DFT results

Compound  Symmetry  Case  Functional  Remark  Isotropic ²⁷Al hyperfine coupling a [MHz]  Axial ²⁷Al hyperfine coupling b (A∥ = a + 2b) [MHz]
alpha-Al2O3  R-3c  Ga on Al's site, charge -1, spin 1/2, about C3 symmetry, nucleus: Al with 6 O at 1.85 to 1.99 Å, 3.37 Å from the atom with the most spin, mean of 3 alike  r2SCAN on HSE06 geometries  this charge is never the stable one; the isotropic part lacks core polarization  6.96  0.51
wurtzite AlN  P63mc  vacancy of Al next to a vacancy of N, charge +1, spin 1/2, about C1 symmetry, nucleus: Al with 4 N at 1.88 to 1.90 Å, 4.62 Å from the atom with the most spin  hybrid DFT (HSE06)  the isotropic part lacks core polarization  5.26  1.02